Calculated properties

* CsTl₂HgBr₆ (Cm): r2SCAN+rVV10 ⟨V_Bader⟩(Cs) 41.5 Å3, ⟨V_Bader⟩(Tl) 29.2 Å3, ⟨V_Bader⟩(Hg) 24.1 Å3, ⟨V_Bader⟩(Br) 38.5 Å3
* double perovskite Pr₂MgIrO₆: r²SCAN ⟨V_Bader⟩(Pr) 16.4 Å3, ⟨V_Bader⟩(Mg) 4.4 Å3, ⟨V_Bader⟩(Ir) 11.9 Å3, ⟨V_Bader⟩(O) 12.3 Å3
* C₁₂H₂₂Er₂O₂₃ (P1): r2SCAN+rVV10 ⟨V_Bader⟩(Er) 11.9 Å3, ⟨V_Bader⟩(H) 3.0 Å3, ⟨V_Bader⟩(C) 5.4 Å3, ⟨V_Bader⟩(O) 15.4 Å3
* La3Ag2Zn2 (Immm): r²SCAN ⟨V_Bader⟩(La) 26.4 Å3, ⟨V_Bader⟩(Ag) 29.3 Å3, ⟨V_Bader⟩(Zn) 21.7 Å3
* V4Fe4Ir5 (I4/m): r²SCAN ⟨V_Bader⟩(V) 9.4 Å3, ⟨V_Bader⟩(Fe) 11.8 Å3, ⟨V_Bader⟩(Ir) 17.9 Å3
* bikitaite (Li₂Al₂Si₄O₁₁(OH)₂·H₂O) (P1): r²SCAN ⟨V_Bader⟩(Li) 3.1 Å3, ⟨V_Bader⟩(Al) 3.6 Å3, ⟨V_Bader⟩(H) 2.6 Å3, ⟨V_Bader⟩(Si) 2.7 Å3, ⟨V_Bader⟩(O) 17.9 Å3
* C₁₄H₁₅BrN₂O (P2₁): r2SCAN+rVV10 ⟨V_Bader⟩(C) 9.9 Å3, ⟨V_Bader⟩(H) 6.1 Å3, ⟨V_Bader⟩(O) 15.4 Å3, ⟨V_Bader⟩(N) 15.5 Å3, ⟨V_Bader⟩(Br) 36.5 Å3
* Sr₂PdRhO₆ (C2/m): r²SCAN ⟨V_Bader⟩(Sr) 15.3 Å3, ⟨V_Bader⟩(Pd) 11.2 Å3, ⟨V_Bader⟩(Rh) 10.6 Å3, ⟨V_Bader⟩(O) 11.8 Å3
* C₁₀H₁₁NO₃S (P1̄): r2SCAN+rVV10 ⟨V_Bader⟩(C) 9.5 Å3, ⟨V_Bader⟩(H) 6.2 Å3, ⟨V_Bader⟩(O) 18.3 Å3, ⟨V_Bader⟩(N) 11.7 Å3, ⟨V_Bader⟩(S) 5.6 Å3
* Nb₆AlSn (Amm2): r²SCAN ⟨V_Bader⟩(Nb) 17.8 Å3, ⟨V_Bader⟩(Al) 16.1 Å3, ⟨V_Bader⟩(Sn) 22.4 Å3
* SrRhSb2 (Cmcm): r2SCAN+rVV10 ⟨V_Bader⟩(Sr) 20.0 Å3, ⟨V_Bader⟩(Rh) 22.3 Å3, ⟨V_Bader⟩(Sb) 30.1 Å3
* La5AlGe2 (I4/mcm): r²SCAN ⟨V_Bader⟩(La) 28.1 Å3, ⟨V_Bader⟩(Al) 38.2 Å3, ⟨V_Bader⟩(Ge) 30.9 Å3